Computed values

compound & symmetry & system & functional & remark & result \\
\hline
monoclinic HfO2 & P21/c & In on Hf's site next to interstitial Cu, in its lowest form at each charge & HSE & not checked against measurements & relaxation volume (charge +1, Fermi level at the valence band top) 8.7 Å³; relaxation volume (charge +1, Fermi level at the conduction band bottom) 8.8 Å³ \\
C & Fd-3m & Sn on C's site next to interstitial H, in its lowest form at each charge & r²SCAN & - & relaxation volume (charge +1, Fermi level at the valence band top) 19.3 Å³; relaxation volume (charge +1, Fermi level at the conduction band bottom) 20.2 Å³; slope of the formation energy with tensile biaxial strain in the (001) plane (charge +1, Fermi level at the valence band top) -972 meV/%; slope of the formation energy with tensile strain under uniaxial stress along [110] (charge +1, Fermi level at the valence band top, minimum over orientations) -537 meV/%; slope of the formation energy with tensile strain under uniaxial stress along [110] (charge +1, Fermi level at the valence band top, maximum over orientations) -422 meV/% \\
4H-SiC & P63mc & vanadium (V, which isn't a vacancy) on Si's site next to interstitial H, in its lowest form at each charge & DD-r²SCAN & not checked against measurements & relaxation volume (charge +1, Fermi level at the valence band top) 7.2 Å³; relaxation volume (charge +1, Fermi level at the conduction band bottom) 7.7 Å³; slope of the formation energy with tensile biaxial strain in the (001) plane (charge +1, Fermi level at the valence band top) -268 meV/%; slope of the formation energy with tensile strain under uniaxial stress along [100] (charge +1, Fermi level at the valence band top, minimum over orientations) -111 meV/%; slope of the formation energy with tensile strain under uniaxial stress along [100] (charge +1, Fermi level at the valence band top, maximum over orientations) -104 meV/% \\
Si-I & - & (Sn_Si–Te_Si) defect complex, ground-state structure at each charge state q & DD-r²SCAN & - & relaxation volume (charge 0) 21.6 Å³; slope of the formation energy with tensile biaxial strain in the (001) plane (charge 0) -169 meV/%; slope of the formation energy with tensile strain under uniaxial stress along [110] (charge 0, minimum over orientations) -106 meV/%; slope of the formation energy with tensile strain under uniaxial stress along [110] (charge 0, maximum over orientations) -53 meV/% \\
NbAl3 & I4/mmm & S trapped at a vacancy of Al, the lowest of the inequivalent Al sites, S next to 4 Nb and 8 Al & r²SCAN & rough, from a coarse k-mesh & relaxation volume -1.3 Å³ \\
α-quartz SiO2 & - & (S_O–Na_i) defect complex, ground-state structure at each charge state q & r²SCAN & not checked against measurements & relaxation volume (charge 0) 42.0 Å³ \\
hexagonal GeO2 & - & Be_i defect, at the energy minimum of the migration path & GGA-PBEsol & not checked against measurements & relaxation volume (charge +2, Fermi level at the valence band top) -1.1 Å³; relaxation volume (charge +2, Fermi level at the conduction band bottom) 8.8 Å³ \\
α-Al2O3 & R-3c & Os on Al's site, in its lowest form at each charge & r²SCAN & not checked against measurements & relaxation volume (charge -1, Fermi level at the valence band top) 9.1 Å³; relaxation volume (charge -1, Fermi level at the conduction band bottom) 1.1 Å³; slope of the formation energy with tensile biaxial strain in the (001) plane (charge -1, Fermi level at the valence band top) -314 meV/%; slope of the formation energy with tensile strain under uniaxial stress along [100] (charge -1, Fermi level at the valence band top) -111 meV/% \\
zincblende GaAs & F-43m, cubic & Fe_Ga defect, ground-state structure at each charge state q & DD-r²SCAN & - & relaxation volume (charge 0) -0.2 Å³; slope of the formation energy with tensile biaxial strain in the (001) plane (charge 0) 1 meV/%; slope of the formation energy with tensile strain under uniaxial stress along [110] (charge 0) 1 meV/% \\
TaB2 & P6/mmm & O migration by the interstitial mechanism, at the highest saddle for diffusion in three dimensions, O next to 2 B and 3 Ta & r²SCAN & the real crystal is probably full of vacancies, unlike this ideal one; rough, from a coarse k-mesh & relaxation volume 10.8 Å³ \\